DFT results

Crystal	Symmetry	System	Theory	Remark	∫(ρ↑ − ρ↓) dV over the atom's Voronoi cell [electrons]	Ns↑ − Ns↓ in the atom's PAW sphere [electrons]	Atomic p spin population ρp (PAW sphere) [electrons]	Nd↑ − Nd↓ in the atom's PAW sphere [electrons]
monoclinic HfO2	P21/c	Al on Hf's site next to Ti on Hf's site, charge 0, spin 1/2, about C1 symmetry, nucleus: Ti with 7 O at 1.89 to 2.31 Å, part of the defect, 2.24 Å from the atom with the most spin	DFT-HSE06	a lower, rearranged state exists	-0.021	-0.001	-0.002	-0.019